Simulation summary

PBEsol on HSE06 geometries run on ferroelectric orthorhombic HfO2, Ti on the Hf site next to an O vacancy, defect charge -2, spin quantum number 1, O lattice site coordinated to 4 Hf, ⟨d⟩ = 2.18 Å, point symmetry approx. C1 (remark: the electron may be partly the host's own) finished: integrated spin density summed over all Hf sites = 0.27 electrons, integrated spin density summed over all O sites = 0.31 electrons, integrated spin density summed over all Ti sites = 1.42 electrons